According to DFT-r2SCAN, KGe3AsSe5 (space group P1) has a net magnetic moment μ of 0.0 μ_B/atom.
According to DFT-r2SCAN, Ba2LaTi2O7 (space group I4/mmm) has a density of 6.17 g/cm³, a decomposition energy ΔEd (compound minus competing phases) of 11 meV/atom, a cohesive energy of the solid of 6.49 eV/atom and a DOS at EF of 0.28 per eV per atom.
At the DFT-r2SCAN level, SrB4O7 (space group Pmn21) shows a r2SCAN electronic dielectric constant of 3.03.
At the DFT-r2SCAN level, BaB2C2 (space group P4/mbm) shows a net magnetic moment μ of 0.0 μ_B/atom.